| Formula | Space group | Method | Result |
|---|---|---|---|
| MoCoPt₂ | Cmcm, #63 | r2SCAN meta-GGA | maximum local magnetic moment 1.94 μ_B; J_s 0.00 T; magnitude of the spin polarization at the Fermi level 0.00 %; energy gain of the FM state over the most stable alternative spin configuration -66 meV per magnetic atom |
| Ta2Se3 | P21/m | r2SCAN+rVV10 | E_form -0.87 eV per atom |
| BiNbReO6 | R3 | r2SCANh | calculated minimum direct band gap 1.73 eV; calculated density 7.79 g/cm3; formation energy ΔE_cp relative to the most competing phases 161 meV per atom |
| Bi₆IrO₁₂ | P1̄, #2 | r2SCAN meta-GGA | compression modulus 42 GPa |